Simulation summary

OH-terminated α-cristobalite SiO2(101) with 4.9 OH nm⁻² as single silanols, reaction O-Al(OMe)2* + H2O → O-Al(OH)(OMe)* + MeOH (co-reactant's ligand exchange; following O-H* + Al(OMe)3 → O-Al(OMe)2* + MeOH; the grafted Al is bonded to one O and one OH of the surface), computational cell spanning 1.63 nm^2 / transition-state theory on rev-vdW-DF2//r2SCAN+rVV10 (remark: r2SCAN+rVV10 missed its lab check on barriers; the products lie above the transition state) / lg(k/s⁻¹) for passage over the barrier from the adsorbed state at 100 °C: 8.4 / lg(k/s⁻¹) for passage over the barrier from the adsorbed state at 200 °C: 9.1 / lg(k/s⁻¹) for passage over the barrier from the adsorbed state at 300 °C: 9.5 / lg(k/s⁻¹) for passage over the barrier from the adsorbed state at 400 °C: 9.9
Si0.5Ge0.5(100)(2×1) with two Cl per dimer (one on each atom), etch step (*Ge)2SiCl2 → the surface without it + SiCl2(g) (SiCl2 leaving; once the site has reacted with 1 HCl), at the Si that starts bonded to Cl at 2.05, Cl at 2.07, Ge at 2.40 and Ge at 2.41 Å, whose 2.41 Å bond breaks, whose 2.40 Å bond breaks, 1.22 nm² cell / transition-state theory on rev-vdW-DF2//r2SCAN+rVV10 (remark: r2SCAN+rVV10 missed its lab check on barriers; includes the strain of a crowded layer; one random arrangement of the alloy; the products lie above the transition state; the saddle may be that of another motion) / barrier-crossing rate constant at 25 °C, expressed as log10(k/s⁻¹): -7.0 / barrier-crossing rate constant at 250 °C, expressed as log10(k/s⁻¹): 2.0 / barrier-crossing rate constant at 600 °C, expressed as log10(k/s⁻¹): 6.8
amorphous InGaZnO4 with 6.9 × 10¹⁴ OH groups/cm², reaction O-H* + AlMe2(OiPr) → O-AlMe(OiPr)* + CH4 (first ligand exchange), computational cell spanning 1.16 nm^2 / transition-state theory on r2SCAN+rVV10 (remark: this method missed its lab check on barriers; one patch of a glass that a learned potential made) / lg(k/s⁻¹) for passage over the barrier from the adsorbed state at 100 °C: 2.9 / lg(k/s⁻¹) for passage over the barrier from the adsorbed state at 200 °C: 5.1 / lg(k/s⁻¹) for passage over the barrier from the adsorbed state at 300 °C: 6.5 / lg(k/s⁻¹) for passage over the barrier from the adsorbed state at 400 °C: 7.5
β-Si3N4(0001) with 6.0 NH2 and 6.0 NH per nm², reaction Cr(CO)6 → Cr(CO)5* + CO (neutral ligand's displacement), 1.50 nm² cell / transition-state theory on rev-vdW-DF2//r2SCAN+rVV10 (remark: not checked against measurements) / common logarithm of the rate constant in s⁻¹ for the adsorbed reactant to cross the barrier at 300 °C: -0.6 / common logarithm of the rate constant in s⁻¹ for the adsorbed reactant to cross the barrier at 400 °C: 1.4
otherwise uncovered (110) surface of GaAs, reaction H* + H* → H2(g) (recombinative desorption) at two bonded surface atoms (Al-H and As-H), 1.35 nm² simulation cell / transition-state theory on r2SCAN+rVV10 (remark: this method missed its lab check on barriers; a higher saddle may lie on the way) / log10[k(400 °C)/s⁻¹]: 4.3 / log10[k(550 °C)/s⁻¹]: 5.9 / log10[k(700 °C)/s⁻¹]: 7.0
hydroxylated α-Al2O3(0001), with 15.3 bridging OH per nm², reaction O-H* + (O)2Ta(NtBu)(NEt2)* → (O)3Ta(NtBu)* + HNEt2 (later ligand exchange; following O-H* + Ta(NtBu)(NEt2)3 → O-Ta(NtBu)(NEt2)2* + HNEt2 and then O-H* + O-Ta(NtBu)(NEt2)2* → (O)2Ta(NtBu)(NEt2)* + HNEt2; the grafted Ta is bonded to two O and one OH of the surface), 1.37 nm² cell / transition-state theory on r2SCAN+rVV10 (remark: this method missed its lab check on barriers; the products lie above the transition state) / lg(k/s⁻¹) for passage through the transition state at 100 °C: 10.5 / lg(k/s⁻¹) for passage through the transition state at 200 °C: 11.0 / lg(k/s⁻¹) for passage through the transition state at 300 °C: 11.3 / lg(k/s⁻¹) for passage through the transition state at 400 °C: 11.6
Ge(100)-(2×1) with OH-Ge-Ge-H dimers, all oriented the same way along the row, reaction O-H* + SiH(NMe2)3 → O-SiH(NMe2)2* + HNMe2 (first ligand exchange), 1.28 nm² simulation cell / transition-state theory on ωB97M-V//r2SCAN+rVV10 with a CCSD(T) cluster correction (remark: r2SCAN+rVV10 missed its lab check on barriers) / common logarithm of the rate constant in s⁻¹ for the adsorbed reactant to cross the barrier at 100 °C: 3.0 / common logarithm of the rate constant in s⁻¹ for the adsorbed reactant to cross the barrier at 200 °C: 5.0 / common logarithm of the rate constant in s⁻¹ for the adsorbed reactant to cross the barrier at 300 °C: 6.3 / common logarithm of the rate constant in s⁻¹ for the adsorbed reactant to cross the barrier at 400 °C: 7.2
H/AlN(0001), with the reaction site excluded from the H coverage, reaction C2H5* → H* + C2H4(g) (β-hydride elimination; the group's β H atom goes to a surface Al atom that is two bonds from its site) at two neighbouring top atoms (Al-C2H5 and Al-H), 0.75 ML H coverage, 1.00 nm² surface cell / transition-state theory on ωB97M-V//r2SCAN+rVV10 (remark: not checked against measurements; the products lie above the transition state) / log10[k(1100 °C)/s⁻¹]: 10.4 / log10[k(1350 °C)/s⁻¹]: 10.9 / log10[k(1600 °C)/s⁻¹]: 11.3
otherwise H-covered Ge(110), reaction CH3* + H* → CH4(g) (recombinative desorption) at two top atoms that face each other across a trough (Ge-CH3 and Sn-H), 1.36 nm² cell / transition-state theory on RPBE//r2SCAN+rVV10 (remark: r2SCAN+rVV10 missed its lab check on barriers) / decadic logarithm of the kinetic constant in 1/s from the starting configuration of the reaction path at 300 °C: -3.0 / decadic logarithm of the kinetic constant in 1/s from the starting configuration of the reaction path at 400 °C: -0.7 / decadic logarithm of the kinetic constant in 1/s from the starting configuration of the reaction path at 500 °C: 1.1
W(110), with half a layer of O in threefold hollows (2×1), reaction N2H4 → NHNH2* + H* (dissociative adsorption), 1.13 nm² cell / transition-state theory on rev-vdW-DF2//r2SCAN+rVV10 (remark: r2SCAN+rVV10 missed its lab check on barriers) / common logarithm of the rate constant in s⁻¹ for the adsorbed reactant to cross the barrier at 100 °C: 7.1 / common logarithm of the rate constant in s⁻¹ for the adsorbed reactant to cross the barrier at 200 °C: 8.3 / common logarithm of the rate constant in s⁻¹ for the adsorbed reactant to cross the barrier at 300 °C: 9.2 / common logarithm of the rate constant in s⁻¹ for the adsorbed reactant to cross the barrier at 400 °C: 9.8
GaP(110) slab, otherwise clean, reaction Ga(C2H5)2* → GaC2H5* + H* + C2H4(g) (β-hydride elimination; the group's β H atom goes to a surface Ga atom that is three or more bonds from its site) at two bonded surface atoms (Ga-H and P-Ga(C2H5)2), computational cell spanning 1.25 nm^2 / transition-state theory on RPBE//r2SCAN+rVV10 (remark: not checked against measurements) / lg(k/s⁻¹) for passage through the transition state at 400 °C: 3.1 / lg(k/s⁻¹) for passage through the transition state at 550 °C: 4.8 / lg(k/s⁻¹) for passage through the transition state at 700 °C: 6.0
clean Si(001)-(2×1) apart from the reaction site, reaction SiH2Cl* → SiHCl* + H* (decomposition of an adsorbed fragment; the group's H moves to a surface Si atom that is three or more bonds from its site, and its Si atom bonds to a surface Si atom that is two bonds from its site) at the two atoms of one dimer (Si-SiH2Cl and Si-Cl), 2.36 nm² simulation cell / transition-state theory on rev-vdW-DF2//r2SCAN+rVV10 (remark: r2SCAN+rVV10 missed its lab check on barriers; a bare dimer is flat rather than buckled in some state; a spin crossing wasn't calculated; may be too high, as neighbouring dimers tilt alike at a saddle; the reference surface relaxed to a lower form) / log10[k(400 °C)/s⁻¹]: 5.2
hydroxylated monoclinic HfO2(001), with 7.6 bridging OH per nm², reaction O-H* + O-Mg(C5H5)* → (O)2Mg* + CpH (later ligand exchange; following O-H* + MgCp2 → O-Mg(C5H5)* + CpH; the grafted Mg is bonded to two O and one OH of the surface), computational cell spanning 1.06 nm^2 / transition-state theory on rev-vdW-DF2//r2SCAN+rVV10 (remark: r2SCAN+rVV10 missed its lab check on barriers; the products lie above the transition state) / lg(k/s⁻¹) for passage through the transition state at 100 °C: -2.4 / lg(k/s⁻¹) for passage through the transition state at 200 °C: 0.8 / lg(k/s⁻¹) for passage through the transition state at 300 °C: 2.8 / lg(k/s⁻¹) for passage through the transition state at 400 °C: 4.3
hydroxylated hexagonal La2O3(0001), with 10.0 OH per nm², reaction O-H* + O-AlMeCl* → (O)2AlCl* + CH4 (later ligand exchange; following O-H* + AlMe2Cl → O-AlMeCl* + CH4; the grafted Al is bonded to one O and one OH of the surface), 1.20 nm² cell / transition-state theory on rev-vdW-DF2//r2SCAN+rVV10 (remark: r2SCAN+rVV10 missed its lab check on barriers) / log10[k(100 °C)/s⁻¹]: -9.5 / log10[k(200 °C)/s⁻¹]: -4.7 / log10[k(300 °C)/s⁻¹]: -1.7 / log10[k(400 °C)/s⁻¹]: 0.5
hydroxylated (110) face of rutile SnO2 with 4.7 terminal OH and 4.7 bridging OH per nm², reaction O-Sn(NMe2)3* + O3 → O-Sn(NMe2)2(NMeCH2-OOOH)* (oxidant's insertion; following O-H* + Sn(NMe2)4 → O-Sn(NMe2)3* + HNMe2; the grafted Sn is bonded to one O and one OH of the surface), 1.29 nm² simulation cell / transition-state theory on HSE06-D3(BJ)//r2SCAN+rVV10 (remark: not checked against measurements; its electronic state is in doubt; one determinant describes ozone poorly; sensitive to the slab's thickness; the starting surface has a lower form) / log k (base 10, s⁻¹) relative to an intermediate as the starting state, T = 100 °C: 6.6 / log k (base 10, s⁻¹) relative to an intermediate as the starting state, T = 200 °C: 7.6 / log k (base 10, s⁻¹) relative to an intermediate as the starting state, T = 300 °C: 8.3 / log k (base 10, s⁻¹) relative to an intermediate as the starting state, T = 400 °C: 8.7
a-HfF4, ligand transfer F* + Zn(C2H5)2 → C2H5* + ZnF(C2H5), which hands C2H5 to a top Hf atom (originally bonded to 6 F), in-plane supercell area: 1.39 nm2 / transition-state theory on HSE06-D3(BJ)//r2SCAN+rVV10 (remark: r2SCAN+rVV10 missed its lab check on barriers; one site of one small amorphous model; the products lie above the transition state) / lg(k/s⁻¹) at 150 °C, reactant already adsorbed: 10.1 / lg(k/s⁻¹) at 250 °C, reactant already adsorbed: 10.5 / lg(k/s⁻¹) at 350 °C, reactant already adsorbed: 10.9
otherwise uncovered (110) surface of GaSb, reaction CH3* → CH2* + H* (decomposition of an adsorbed fragment; the group's H moves to a surface Ga atom that is two bonds from its site, and its C atom bonds to a surface Sb atom that is bonded to its site) at two bonded surface atoms (Ga-CH3 and Sb-H), 1.58 nm² simulation cell / transition-state theory on HSE06-D3(BJ)//r2SCAN+rVV10 (remark: r2SCAN+rVV10 missed its lab check on barriers; a structure isn't fully relaxed) / log10[k(400 °C)/s⁻¹]: -11.3 / log10[k(550 °C)/s⁻¹]: -6.8 / log10[k(700 °C)/s⁻¹]: -3.8
(100) surface of LiF, ligand transfer F* + SiCl2(CH3)2 → Cl* + SiFCl(CH3)2, which hands Cl to a top Li atom (originally bonded to 5 F), in-plane supercell area: 1.18 nm2 / transition-state theory on rev-vdW-DF2//r2SCAN+rVV10 (remark: r2SCAN+rVV10 missed its lab check on barriers; a lower path may exist; the products lie above the transition state) / lg(k/s⁻¹) at 150 °C, reactant already adsorbed: 1.9 / lg(k/s⁻¹) at 250 °C, reactant already adsorbed: 3.9 / lg(k/s⁻¹) at 350 °C, reactant already adsorbed: 5.3
adsorbate-free GaN(10-10), reaction B(C2H5)3(g) → B(C2H5)2* + C2H5* (dissociative adsorption; B(C2H5)2 goes to the N atom and C2H5 to the Ga atom) at two top atoms that face each other across a trough (bare Ga and bare N), 1.32 nm² simulation cell / transition-state theory on rev-vdW-DF2//r2SCAN+rVV10 (remark: r2SCAN+rVV10 missed its lab check on barriers) / common logarithm of the rate constant in s⁻¹ for the adsorbed reactant to cross the barrier at 700 °C: 10.2 / common logarithm of the rate constant in s⁻¹ for the adsorbed reactant to cross the barrier at 900 °C: 10.7 / common logarithm of the rate constant in s⁻¹ for the adsorbed reactant to cross the barrier at 1100 °C: 11.1
bare Si(001)-(2×1) surface, biaxial strain +1.5%, reaction C (second layer) + Si (top layer) → C (top layer) + Si (second layer) (direct exchange between the top two layers; the two bonded atoms swap places directly, with no adatom or vacancy to help), 2.44 nm² simulation cell / transition-state theory on HSE06-D3(BJ)//r2SCAN+rVV10 (remark: not checked against measurements; its electronic state is in doubt; the reference surface relaxed to a lower form; this method's largest rise lies between other states) / log10[k(400 °C)/s⁻¹]: 1.4 / log10[k(600 °C)/s⁻¹]: 4.1 / log10[k(800 °C)/s⁻¹]: 5.8 / log10[k(1000 °C)/s⁻¹]: 7.0